DFT results

HSEsol gives NbIrCo₂ (#123) (under biaxial strain of +0.8% in the (110) plane) a frequency of the lowest Γ-point optical mode (negative values denote imaginary frequencies) of 155.8 cm⁻¹.
r2SCAN gives Al4NP3 (Amm2) a frequency of the lowest Γ-point optical mode (negative values denote imaginary frequencies) of 110.9 cm⁻¹.
SevenNet-0 (machine-learned potential) predicts that NaRbBi₂Te₄ (#5) (remark: without LO-TO splitting) has a highest Γ-point phonon frequency of 118 cm⁻¹.
r2SCAN gives Ba₂LaNbO₆ (#148) a formation energy per atom of -3.30 eV per atom.
HSE06 gives NaSnGaF₆ (#149) an electron band mass of 0.65 m_e.
BEEF-vdW gives MgAl₂S₄ (#166) a formation energy per atom of -1.27 eV per atom.
r2SCAN predicts that BaIr2Pd (R3m) has a density ρ of 11.21 g/cm³, a ⟨dNN⟩ of 2.738 Å, an a of 4.370 Å, a lattice parameter c of 16.89 Å and a mean distance d_avg of the 6 nearest atoms from the Pd site of 2.687 Å.
LDA gives TiTa (#11) a computed Eg of 0.00 eV.
PET-OMAD-S+D3(BJ) (machine-learned potential) predicts that Li₂ZrI₆ (#148) has a formation energy per atom of -1.41 eV per atom.
HSE06 gives Y₂ScInN₄ (#65) (under 8 GPa) a computed Eg of 1.87 eV.
HSE06 gives antiperovskite Co₃InN a frequency of the lowest Γ-point optical mode (negative values denote imaginary frequencies) of 172.8 cm⁻¹.
r2SCAN gives GePtS2Se2 (Imm2) a computed Eg of 0.60 eV.
PBEsol predicts that Sr₃Ga₂As₄ (#15) has a computed Eg of 0.66 eV.
r2SCAN gives CsGaS₂ (#5) a mean distance d_avg of the 2 nearest atoms from the S site of 2.289 Å.
r2SCAN gives CaCl₄ (#2) (remark: without LO-TO splitting) a highest Γ-point phonon frequency of 385 cm⁻¹.
PBEsol gives K3Rh3Te5Se (Cm) a longitudinal wave velocity of the polycrystalline aggregate of 3.610 km/s, a speed of sound (shear waves, polycrystal) of 2.004 km/s and an elastic-constant Debye temperature TD of 222.9 K.
MACE-MPA-0 (machine-learned potential) predicts that Tl₃NbO₄ (#44) has a volume per atom of 24.1 A^3/atom.
MS-B86bl predicts that InAl₂P₃ (#119) (+2% biaxial strain in (001), no Poisson relaxation) has an E_strain of 9.464 meV atom⁻¹ and an average in-plane stress (tensile positive) of 3.302 GPa.
optB88-vdW predicts that TaRh₂Al (#123) has a volume per atom of 14.7 A^3/atom.
LDA gives FeS (#129) an electronic density of states near the Fermi level (within about 0.2 eV) of 0.531 states/eV per atom and a Fermi-surface average of vF of 3.127 10⁵ m/s.
HSE06 gives MgY₂SnN₄ (#121) a frequency of the lowest Γ-point optical mode (negative values denote imaginary frequencies) of 168.5 cm⁻¹.
PET-OMat-S (machine-learned potential) predicts that ordered In₀.₅Ga₀.₅Pd (#63) has a formation energy per atom of -0.51 eV per atom.
r2SCAN predicts that Sr₂Ag₂NiO₂Se₂ (#139) (remark: doubtful) has a C44 of 37.81 GPa, a VRH Poisson's ratio of 0.271, a longitudinal wave velocity of the polycrystalline aggregate of 4.446 km/s, a speed of sound (shear waves, polycrystal) of 2.493 km/s and an elastic-constant Debye temperature TD of 314.7 K.
PBEsol predicts that RbLaIn₂I₆ (#146) has a K0 of 11 GPa.